HfZrO4 (Pc), Ag_{Hf} defect, polar orthorhombic phase, Hf and Zr in alternate (001) planes, charge -2, spin 1/2, about C1 symmetry, nucleus: Hf with 7 O at 2.05 to 2.26 Å, 3.7 Å from the atom with the most spin by DFT-HSE06 (remark: hardly checked against measurements for such a metal; the isotropic part lacks core polarization) -> isotropic ¹⁷⁷Hf hyperfine coupling a 2.14 MHz, axial ¹⁷⁷Hf hyperfine coupling b (A∥ = a + 2b) 0.79 MHz
Al(CH3CH(CH2)CH3)3 adsorbed on Al-terminated θ-CuAl2(001) precovered with 2.7 (Cp) per nm², supercell area of 1.83 nm² by RPBE//rev-vdW-DF2 (remark: the same calculation in rev-vdW-DF2 missed its lab check on clean surfaces) -> adsorption energy (negative if bound) 0.55 eV
surface reaction CHCHCHC* + O* ⟶ CCHCHC* + OH* on the Rh(100) slab by rev-vdW-DF2 (remark: not checked against measurements) -> reaction energy (each species adsorbed separately) -0.44 eV
Si, Au_{Si}-Bi_{Si} associate, charge +1, spin 3/2, about C3v symmetry, nucleus: Bi with 3 Si at 2.62 Å and 1 Au at 2.75 Å, part of the defect, 2.75 Å from the atom with the most spin by DD-PBE0 on HSE06 geometries (remark: the ground state is unsure; the isotropic part lacks core polarization) -> isotropic ²⁰⁹Bi hyperfine coupling a 632 MHz, axial ²⁰⁹Bi hyperfine coupling b (A∥ = a + 2b) 70.9 MHz
a-InGaZnO (In:Ga:Zn = 1:4:1), Ga atom (neighbours O at 1.84, 1.87 and 1.93 Å; H at 1.58 Å; nearest metal In at 3.05 Å; 1.58 Å from the defect) at an O vacancy holding one H (charge +1; as H on metal; the missing O was bonded to 1 In, 2 Ga and 1 Zn; nearest metals Ga at 1.8 Å, In at 2.3 Å, Ga at 2.8 Å, Zn at 2.9 Å and Zn at 3.2 Å) by LAK on r²SCAN geometries (remark: such values missed their lab check; a learned potential made the glass) -> quadrupole coupling C_Q of ⁷¹Ga -17.4 MHz, field-gradient asymmetry η 0.87
abstraction reaction MoOCl3 + SiCl3 → MoOCl2 + SiCl4 in the gas phase by ωB97M-V//ωB97X-D3(BJ) (remark: this method missed its lab check on transition metals' reaction enthalpies) -> reaction enthalpy at 298 K -151.6 kJ/mol, Gibbs energy of reaction at 100 °C and 1 bar -141.9 kJ/mol, Gibbs energy of reaction at 200 °C and 1 bar -139.7 kJ/mol, Gibbs energy of reaction at 300 °C and 1 bar -137.4 kJ/mol, Gibbs energy of reaction at 400 °C and 1 bar -135.2 kJ/mol
non-crystalline Ga-Zn oxide of metal composition Ga:Zn = 1:1, O atom (of a hydroxyl; neighbours Zn at 1.96 Å (which has 5 O), Zn at 2.08 Å (4 O); H at 0.970 Å; 0.97 Å from the defect) at interstitial H (charge -1; as a hydroxyl; nearest metals Ga at 2.5 Å, Zn at 2.6 Å, Zn at 2.8 Å, Zn at 2.8 Å and Ga at 3.1 Å) by HSE06 ΔSCF on r²SCAN geometries (remark: a learned potential made the glass; metals trap two of the electrons; includes a lasting rearrangement of the glass; without the cell's charged background, about 0.2 eV higher per unit of positive charge) -> core-level O 1s binding-energy shift (relative to its element's mean in the defect-free film) 0.00 eV
wurtzite AlN (P63mc), Ca on Al's site next to Li on Al's site, charge -2, spin 1/2, about Cs symmetry, nucleus: N with 2 Al at 1.83 Å, 1 Li at 2.07 Å and 1 Ca at 2.16 Å, with the most spin by DFT-HSE06 -> net p spin on the atom (in its PAW sphere) 0.513 electrons